First-principles data

r²SCAN+U gives V₂O₃F₂ in No. 2 a bulk/shear modulus ratio of 1.35, a vl of 6.06 km/s, a transverse sound velocity of 3.69 km/s, an average sound speed v_avg of 4.08 km/s, a characteristic Debye temperature Θ of 551 K and a theoretical minimum κL of 1.5 W/mK.
r²SCAN predicts that NbRhSb in F-43m (remark: metallic, and in good metals electrons carry most of the heat) has a bulk/shear modulus ratio of 3.57, a vl of 5.04 km/s, a transverse sound velocity of 2.28 km/s, an average sound speed v_avg of 2.57 km/s, a characteristic Debye temperature Θ of 283 K and a theoretical minimum κL of 0.73 W/mK.